{"compound": "Mg2LiCd3Cu2", "space_group": "C222", "method": "SevenNet-l3i5 (machine-learned potential)", "remark": "without LO-TO splitting", "highest zone-center phonon frequency [cm⁻¹]": 328}
{"compound": "ZnPb4S5", "space_group": "R-3m", "method": "HSE06 hybrid DFT", "calculated band gap [eV]": 0.64}
{"compound": "SrIr2SiGe", "space_group": "I4mm", "method": "DFT (PBEsol)", "lowest optical phonon at the zone centre (negative if imaginary) [cm⁻¹]": 125.7}
{"compound": "MnS2", "space_group": "Fd-3m", "experiment": "MnS2 (Pa-3): formation enthalpy = -224 kJ/mol (298 K)", "method": "r2SCAN meta-GGA", "formation energy [eV per atom]": -0.79}